Relaxed structures from a DFT study of N2H4 adsorbed on Mo(321) precovered with 1.2 C6H6 per nm²

They can include metastable forms and reference structures, such as a clean host or a free molecule. Learned potentials proposed many of the starting structures, and made any amorphous part.

A slab (C12H16Mo99N2), relaxed in rev-vdW-DF2 with the first 45 atoms held:
129
Lattice="13.6343 0 0 -5.9991 12.2436 0 0 0 25" pbc="T T F"
Mo 0 0 6
Mo 2.363 1.36 6
Mo 4.727 2.721 6
Mo 7.09 4.081 6
Mo 9.453 5.442 6
Mo -1.818 6.802 6
Mo 0.545 8.162 6
Mo 2.909 9.523 6
Mo 5.272 10.883 6
Mo 9.271 0.291 6.841
Mo 11.635 1.652 6.841
Mo 0.364 3.012 6.841
Mo 2.727 4.373 6.841
Mo 5.09 5.733 6.841
Mo 7.453 7.093 6.841
Mo -3.818 8.454 6.841
Mo -1.454 9.814 6.841
Mo 0.909 11.175 6.841
Mo 4.908 0.583 7.683
Mo 7.272 1.943 7.683
Mo 9.635 3.304 7.683
Mo -1.636 4.664 7.683
Mo 0.727 6.025 7.683
Mo 3.09 7.385 7.683
Mo 5.454 8.745 7.683
Mo 7.817 10.106 7.683
Mo -3.454 11.466 7.683
Mo 0.545 0.875 8.525
Mo 2.909 2.235 8.525
Mo 5.272 3.595 8.525
Mo 7.635 4.956 8.525
Mo 9.998 6.316 8.525
Mo -1.272 7.677 8.525
Mo 1.091 9.037 8.525
Mo 3.454 10.397 8.525
Mo 5.817 11.758 8.525
Mo 9.817 1.166 9.366
Mo 12.18 2.526 9.366
Mo 0.909 3.887 9.366
Mo 3.272 5.247 9.366
Mo 5.636 6.608 9.366
Mo 7.999 7.968 9.366
Mo -3.272 9.328 9.366
Mo -0.909 10.689 9.366
Mo 1.454 12.049 9.366
Mo 3.097 0.109 10.221
Mo 5.459 1.479 10.204
Mo 7.817 2.836 10.218
Mo 10.18 4.201 10.218
Mo -1.085 5.551 10.22
Mo 1.278 6.915 10.213
Mo 3.629 8.282 10.212
Mo 5.996 9.635 10.213
Mo -5.27 10.993 10.216
Mo 1.11 1.764 11.033
Mo 3.479 3.131 11.04
Mo -0.697 8.57 11.039
Mo 1.66 9.937 11.04
Mo 12.392 0.416 11.072
Mo 5.831 4.497 11.082
Mo 8.205 5.866 11.065
Mo -3.067 7.221 11.075
Mo 4.01 11.3 11.089
Mo 6.185 7.498 11.844
Mo 8.014 0.709 11.935
Mo 10.378 2.079 11.905
Mo -0.905 3.415 11.878
Mo 1.471 4.757 11.864
Mo 3.833 6.148 11.927
Mo 8.546 8.874 11.909
Mo -2.726 10.197 11.876
Mo -0.34 11.568 11.867
Mo 3.66 0.959 12.719
Mo 1.837 7.788 12.741
Mo 5.995 2.379 12.781
Mo 8.389 3.71 12.796
Mo 10.761 5.062 12.777
Mo -0.527 6.428 12.75
Mo 4.187 9.143 12.799
Mo 6.552 10.487 12.772
Mo -4.687 11.87 12.781
Mo 12.866 1.25 13.466
Mo 1.637 2.682 13.525
Mo 6.376 5.371 13.462
Mo 8.68 6.723 13.493
Mo -2.594 8.066 13.459
Mo -0.171 9.503 13.54
Mo 4.548 12.144 13.486
Mo 3.984 3.926 13.642
Mo 2.172 10.73 13.631
Mo 1.947 5.745 14.24
Mo 6.119 0.337 14.251
Mo 8.596 1.516 14.255
Mo 10.954 2.9 14.252
Mo -0.35 4.196 14.294
Mo 4.423 6.958 14.258
Mo 6.736 8.35 14.272
Mo -4.471 9.791 14.311
Mo -2.16 10.979 14.307
C 2.823 2.916 15.638
C 1.008 9.79 15.647
H 7.44 11.132 15.68
H 3.114 1.88 15.833
C 1.384 3.221 15.839
C -0.44 10.083 15.848
C 3.849 3.919 15.866
H 1.308 8.763 15.869
C 2.021 10.806 15.869
C 3.427 5.302 16.101
C 1.586 12.186 16.113
H 4.824 3.597 16.243
C 1.033 4.616 16.202
N 7.905 10.33 16.157
C -0.798 11.476 16.216
H 0.826 2.428 16.348
N 6.871 9.305 16.34
H 2.991 10.49 16.265
H -0.979 9.284 16.37
C 6.224 0.214 16.473
H 8.358 0.646 16.49
C 2.067 5.588 16.457
H 4.205 6 16.474
H 0.077 4.787 16.725
H 6.002 9.711 16.716
H -1.755 11.634 16.741
H 5.961 1.162 16.948
H 1.815 6.534 16.942
H 7.232 8.607 17
H 8.286 10.646 17.061

A slab (C12H16Mo99N2), relaxed in rev-vdW-DF2 with the first 45 atoms held:
129
Lattice="13.6343 0 0 -5.9991 12.2436 0 0 0 25" pbc="T T F"
Mo 0 0 6
Mo 2.363 1.36 6
Mo 4.727 2.721 6
Mo 7.09 4.081 6
Mo 9.453 5.442 6
Mo -1.818 6.802 6
Mo 0.545 8.162 6
Mo 2.909 9.523 6
Mo 5.272 10.883 6
Mo 9.271 0.291 6.841
Mo 11.635 1.652 6.841
Mo 0.364 3.012 6.841
Mo 2.727 4.373 6.841
Mo 5.09 5.733 6.841
Mo 7.453 7.093 6.841
Mo -3.818 8.454 6.841
Mo -1.454 9.814 6.841
Mo 0.909 11.175 6.841
Mo 4.908 0.583 7.683
Mo 7.272 1.943 7.683
Mo 9.635 3.304 7.683
Mo -1.636 4.664 7.683
Mo 0.727 6.025 7.683
Mo 3.09 7.385 7.683
Mo 5.454 8.745 7.683
Mo 7.817 10.106 7.683
Mo -3.454 11.466 7.683
Mo 0.545 0.875 8.525
Mo 2.909 2.235 8.525
Mo 5.272 3.595 8.525
Mo 7.635 4.956 8.525
Mo 9.998 6.316 8.525
Mo -1.272 7.677 8.525
Mo 1.091 9.037 8.525
Mo 3.454 10.397 8.525
Mo 5.817 11.758 8.525
Mo 9.817 1.166 9.366
Mo 12.18 2.526 9.366
Mo 0.909 3.887 9.366
Mo 3.272 5.247 9.366
Mo 5.636 6.608 9.366
Mo 7.999 7.968 9.366
Mo -3.272 9.328 9.366
Mo -0.909 10.689 9.366
Mo 1.454 12.049 9.366
Mo 3.096 0.109 10.22
Mo 5.459 1.479 10.203
Mo 7.817 2.836 10.218
Mo 10.18 4.201 10.218
Mo -1.085 5.552 10.22
Mo 1.278 6.916 10.213
Mo 3.629 8.283 10.212
Mo 5.996 9.636 10.213
Mo -5.27 10.994 10.217
Mo 1.11 1.765 11.034
Mo 3.479 3.132 11.04
Mo -0.697 8.571 11.04
Mo 1.659 9.938 11.04
Mo 12.392 0.417 11.073
Mo 5.831 4.498 11.082
Mo 8.205 5.866 11.065
Mo -3.067 7.222 11.075
Mo 4.01 11.3 11.089
Mo 6.185 7.499 11.843
Mo 8.014 0.709 11.934
Mo 10.378 2.08 11.905
Mo -0.905 3.417 11.878
Mo 1.471 4.758 11.864
Mo 3.833 6.149 11.926
Mo 8.546 8.875 11.909
Mo -2.727 10.199 11.875
Mo -0.341 11.569 11.866
Mo 3.659 0.961 12.718
Mo -0.528 6.431 12.75
Mo 1.837 7.791 12.741
Mo 5.995 2.381 12.781
Mo 8.389 3.711 12.795
Mo 10.76 5.063 12.777
Mo 4.187 9.144 12.8
Mo 6.552 10.487 12.773
Mo -4.688 11.871 12.781
Mo 12.866 1.252 13.467
Mo 1.637 2.685 13.527
Mo 6.376 5.372 13.463
Mo 8.679 6.724 13.494
Mo -2.595 8.068 13.46
Mo -0.172 9.507 13.543
Mo 4.547 12.145 13.486
Mo 3.984 3.928 13.64
Mo 2.171 10.732 13.631
Mo 6.118 0.343 14.249
Mo 1.946 5.751 14.239
Mo 8.596 1.517 14.255
Mo 10.954 2.901 14.251
Mo -0.351 4.197 14.294
Mo 4.423 6.96 14.259
Mo 6.736 8.349 14.272
Mo -4.47 9.793 14.31
Mo -2.161 10.982 14.307
C 2.821 2.933 15.64
C 1.003 9.805 15.651
H 7.424 11.115 15.693
H 3.113 1.898 15.84
C 1.38 3.237 15.84
C -0.444 10.101 15.85
C 3.845 3.938 15.867
H 1.301 8.779 15.879
C 2.017 10.821 15.87
C 3.42 5.322 16.1
C 1.583 12.202 16.111
H 4.819 3.617 16.248
C 1.028 4.632 16.201
N 7.907 10.32 16.164
C -0.802 11.496 16.214
H 2.986 10.505 16.269
H 0.825 2.444 16.352
H -0.985 9.306 16.376
N 6.895 9.276 16.351
C 6.221 0.233 16.471
H 8.356 0.66 16.489
C 2.06 5.605 16.457
H 4.197 6.021 16.476
H 0.07 4.803 16.721
H -1.761 11.657 16.735
H 6.031 9.658 16.761
H 5.96 1.183 16.945
H 1.807 6.553 16.939
H 7.287 8.569 16.984
H 8.291 10.639 17.066

A slab (C12H16Mo99N2), relaxed in rev-vdW-DF2 with the first 45 atoms held:
129
Lattice="13.6343 0 0 -5.9991 12.2436 0 0 0 25" pbc="T T F"
Mo 0 0 6
Mo 2.363 1.36 6
Mo 4.727 2.721 6
Mo 7.09 4.081 6
Mo 9.453 5.442 6
Mo -1.818 6.802 6
Mo 0.545 8.162 6
Mo 2.909 9.523 6
Mo 5.272 10.883 6
Mo 9.271 0.291 6.841
Mo 11.635 1.652 6.841
Mo 0.364 3.012 6.841
Mo 2.727 4.373 6.841
Mo 5.09 5.733 6.841
Mo 7.453 7.093 6.841
Mo -3.818 8.454 6.841
Mo -1.454 9.814 6.841
Mo 0.909 11.175 6.841
Mo 4.908 0.583 7.683
Mo 7.272 1.943 7.683
Mo 9.635 3.304 7.683
Mo -1.636 4.664 7.683
Mo 0.727 6.025 7.683
Mo 3.09 7.385 7.683
Mo 5.454 8.745 7.683
Mo 7.817 10.106 7.683
Mo -3.454 11.466 7.683
Mo 0.545 0.875 8.525
Mo 2.909 2.235 8.525
Mo 5.272 3.595 8.525
Mo 7.635 4.956 8.525
Mo 9.998 6.316 8.525
Mo -1.272 7.677 8.525
Mo 1.091 9.037 8.525
Mo 3.454 10.397 8.525
Mo 5.817 11.758 8.525
Mo 9.817 1.166 9.366
Mo 12.18 2.526 9.366
Mo 0.909 3.887 9.366
Mo 3.272 5.247 9.366
Mo 5.636 6.608 9.366
Mo 7.999 7.968 9.366
Mo -3.272 9.328 9.366
Mo -0.909 10.689 9.366
Mo 1.454 12.049 9.366
Mo 3.088 0.118 10.214
Mo 5.452 1.473 10.21
Mo 7.822 2.829 10.212
Mo 10.182 4.194 10.219
Mo -1.085 5.554 10.212
Mo 1.27 6.918 10.217
Mo 3.636 8.284 10.218
Mo 6.008 9.635 10.222
Mo -5.266 11.004 10.213
Mo 8.202 5.845 11.037
Mo -3.068 7.209 11.045
Mo 12.398 0.42 11.062
Mo 1.108 1.788 11.082
Mo 3.467 3.14 11.066
Mo 5.848 4.499 11.067
Mo -0.714 8.575 11.082
Mo 1.657 9.945 11.064
Mo 4.024 11.304 11.078
Mo 7.995 0.706 11.901
Mo 10.378 2.036 11.881
Mo -0.9 3.431 11.873
Mo 1.465 4.809 11.92
Mo 3.838 6.156 11.895
Mo 6.186 7.492 11.878
Mo 8.562 8.836 11.866
Mo -2.711 10.222 11.925
Mo -0.359 11.58 11.855
Mo 6.007 2.33 12.746
Mo 10.753 5.058 12.73
Mo 6.557 10.495 12.749
Mo -4.712 11.865 12.736
Mo 3.658 0.972 12.787
Mo 8.388 3.707 12.77
Mo -0.559 6.44 12.796
Mo 1.843 7.79 12.783
Mo 4.221 9.143 12.774
Mo 4.486 12.138 13.45
Mo 1.651 2.639 13.537
Mo 3.982 3.973 13.473
Mo 6.32 5.32 13.469
Mo 8.724 6.757 13.539
Mo -0.17 9.447 13.463
Mo 2.129 10.796 13.491
Mo 12.905 1.276 13.611
Mo -2.566 8.005 13.643
Mo 2.043 5.649 14.226
Mo 4.407 6.968 14.244
Mo -4.597 9.833 14.238
Mo 6.171 0.162 14.283
Mo 8.581 1.623 14.295
Mo 10.852 2.884 14.269
Mo -0.375 4.298 14.292
Mo 6.745 8.267 14.298
Mo -2.121 11.032 14.263
C 0.912 1.665 15.647
C 9.916 7.023 15.649
H 1.822 1.056 15.689
H 5.65 2.311 15.682
C -0.341 0.969 15.824
C 8.475 7.327 15.849
H 10.209 5.989 15.852
C -2.693 8.026 15.872
C 12.105 1.735 16.023
C 1.008 3.068 16.013
H 7.289 12.144 16.039
N 6.133 1.511 16.143
C -3.115 9.411 16.1
C -1.466 3.19 16.242
H -1.717 7.705 16.247
C 8.125 8.724 16.207
N 7.539 1.902 16.306
H 1.985 3.449 16.325
H 11.229 1.191 16.387
C -0.155 3.803 16.425
H 7.922 6.537 16.37
C -4.476 9.697 16.456
H -2.337 10.11 16.475
H 7.616 2.865 16.666
H 7.168 8.896 16.728
H 11.349 3.647 16.812
H -4.724 10.646 16.937
H 5.684 1.319 17.05
H 7.962 1.256 16.983
H -0.048 4.673 17.076

A slab (C12H16Mo99N2), relaxed in rev-vdW-DF2 with the first 45 atoms held:
129
Lattice="13.6343 0 0 -5.9991 12.2436 0 0 0 25" pbc="T T F"
Mo 0 0 6
Mo 2.363 1.36 6
Mo 4.727 2.721 6
Mo 7.09 4.081 6
Mo 9.453 5.442 6
Mo -1.818 6.802 6
Mo 0.545 8.162 6
Mo 2.909 9.523 6
Mo 5.272 10.883 6
Mo 9.271 0.291 6.841
Mo 11.635 1.652 6.841
Mo 0.364 3.012 6.841
Mo 2.727 4.373 6.841
Mo 5.09 5.733 6.841
Mo 7.453 7.093 6.841
Mo -3.818 8.454 6.841
Mo -1.454 9.814 6.841
Mo 0.909 11.175 6.841
Mo 4.908 0.583 7.683
Mo 7.272 1.943 7.683
Mo 9.635 3.304 7.683
Mo -1.636 4.664 7.683
Mo 0.727 6.025 7.683
Mo 3.09 7.385 7.683
Mo 5.454 8.745 7.683
Mo 7.817 10.106 7.683
Mo -3.454 11.466 7.683
Mo 0.545 0.875 8.525
Mo 2.909 2.235 8.525
Mo 5.272 3.595 8.525
Mo 7.635 4.956 8.525
Mo 9.998 6.316 8.525
Mo -1.272 7.677 8.525
Mo 1.091 9.037 8.525
Mo 3.454 10.397 8.525
Mo 5.817 11.758 8.525
Mo 9.817 1.166 9.366
Mo 12.18 2.526 9.366
Mo 0.909 3.887 9.366
Mo 3.272 5.247 9.366
Mo 5.636 6.608 9.366
Mo 7.999 7.968 9.366
Mo -3.272 9.328 9.366
Mo -0.909 10.689 9.366
Mo 1.454 12.049 9.366
Mo 3.094 0.11 10.225
Mo 5.446 1.482 10.213
Mo 7.814 2.835 10.216
Mo 10.183 4.191 10.22
Mo -1.088 5.556 10.211
Mo 1.275 6.918 10.205
Mo 3.64 8.279 10.218
Mo 6.006 9.633 10.216
Mo -5.265 10.998 10.21
Mo 1.119 1.772 11.043
Mo 3.472 3.134 11.043
Mo 8.205 5.849 11.044
Mo -3.075 7.21 11.038
Mo 12.395 0.421 11.075
Mo 5.825 4.497 11.088
Mo -0.711 8.577 11.084
Mo 1.666 9.938 11.06
Mo 4.026 11.303 11.064
Mo 8.008 0.693 11.846
Mo 10.364 2.059 11.902
Mo -0.906 3.408 11.878
Mo 1.473 4.769 11.866
Mo 3.822 6.149 11.93
Mo 6.189 7.496 11.883
Mo 8.567 8.851 11.876
Mo -2.713 10.224 11.93
Mo -0.334 11.599 11.899
Mo 8.372 3.716 12.743
Mo 3.666 0.97 12.763
Mo 5.999 2.351 12.778
Mo 10.765 5.035 12.754
Mo -0.554 6.42 12.768
Mo 1.833 7.802 12.773
Mo 4.233 9.133 12.795
Mo 6.573 10.498 12.76
Mo -4.708 11.912 12.772
Mo 12.848 1.276 13.473
Mo 1.638 2.708 13.53
Mo 6.359 5.363 13.455
Mo -0.169 9.428 13.482
Mo 2.174 10.774 13.47
Mo 4.485 12.138 13.487
Mo 3.981 3.931 13.633
Mo 8.733 6.774 13.554
Mo -2.554 8 13.62
Mo 6.218 0.178 14.236
Mo -2.112 11.041 14.248
Mo 8.523 1.499 14.254
Mo 10.98 2.949 14.294
Mo -0.348 4.194 14.323
Mo 1.921 5.76 14.252
Mo 4.427 6.955 14.265
Mo 6.773 8.296 14.32
Mo -4.597 9.873 14.253
C 2.82 2.945 15.642
C 9.949 7.083 15.641
C 1.379 3.256 15.848
H 8.11 3.577 15.761
H 3.11 1.912 15.851
C 3.845 3.947 15.864
H 10.262 6.058 15.861
C 8.503 7.377 15.86
C -2.667 8.1 15.853
C 3.428 5.333 16.092
C -3.102 9.479 16.101
N 8.561 2.746 16.192
C 1.036 4.651 16.222
H -1.692 7.784 16.24
C 8.148 8.771 16.226
H 4.814 3.619 16.252
H 0.828 2.46 16.361
N 9.982 3.062 16.357
H 7.961 6.587 16.392
C 2.073 5.624 16.462
H 4.213 6.032 16.457
C -4.459 9.75 16.474
H -2.325 10.182 16.474
H 7.19 8.937 16.747
H 0.087 4.82 16.761
H 10.41 2.286 16.878
H 10.116 3.931 16.895
H 1.827 6.581 16.928
H -4.721 10.706 16.933
H 8.106 2.52 17.087
